Simulation summary

r2SCAN+rVV10 predicts that CrFeCl4 [Cm] has a DOS near E_F (about ±0.2 eV) of 0.486 states/eV per atom, a spin polarization P close to the Fermi level of -61.10 % and a largest single-site spin moment (m_max) of 3.732 Bohr magnetons.
LDA gives BiMnCaBr [No. 25] (remark: not the ground state; doubtful) a DOS near E_F (about ±0.2 eV) of 0.206 states/eV per atom and a spin polarization P close to the Fermi level of -50.28 %.
r2SCAN predicts that B2 TiRu has a DOS near E_F (about ±0.2 eV) of 0.240 states/eV per atom, an average electron speed at the Fermi level of 6.700 10⁵ m/s, a Voigt–Reuss–Hill shear modulus of 116.5 GPa, a polycrystalline Young's modulus (Hill) of 299.0 GPa, a c11 of 449.9 GPa and a c12 of 118.8 GPa.
PBEsol predicts that GaAu6Si2 [No. 189] (remark: doubtful) has a DOS near E_F (about ±0.2 eV) of 0.357 states/eV per atom.
revPBE predicts that ordered GaP0.5Sb0.5 [No. 123] has a DOS near E_F (about ±0.2 eV) of 0.530 states/eV per atom.
r2SCAN gives TaN (tantalum nitride) [No. 194] a DOS near E_F (about ±0.2 eV) of 0.145 states/eV per atom.
PBE predicts that 1T'-tantalum ditelluride [No. 12] (uniaxially strained by -4.5% along [100]) has a DOS near E_F (about ±0.2 eV) of 0.346 states/eV per atom.
PBEsol gives PdAuBi4Sb4 [C222] a DOS near E_F (about ±0.2 eV) of 0.537 states/eV per atom.
SCAN predicts that PbPtSeTe [No. 123] has a DOS near E_F (about ±0.2 eV) of 0.402 states/eV per atom and an average electron speed at the Fermi level of 10.12 10⁵ m/s.
PBE gives Ni3PtCo2Fe2 [No. 25] a DOS near E_F (about ±0.2 eV) of 0.742 states/eV per atom, a spin polarization P close to the Fermi level of -58.16 % and a largest single-site spin moment (m_max) of 2.981 Bohr magnetons.
LDA predicts that RuCo3Si4 [R3] (+2% biaxial strain in the (0001) plane, other dimensions held) has a DOS near E_F (about ±0.2 eV) of 0.706 states/eV per atom, a spin polarization P close to the Fermi level of -21.30 % and a largest single-site spin moment (m_max) of 0.163 Bohr magnetons.
PBEsol gives Sn2CGe [No. 156] (remark: doubtful) a DOS near E_F (about ±0.2 eV) of 0.216 states/eV per atom.